Simulation summary

| crystal | space group | method | theoretical band-gap energy [eV] |
|---|---|---|---|
| TaRu3 | P63/mmc | HSEsol+SOC | 0.00 |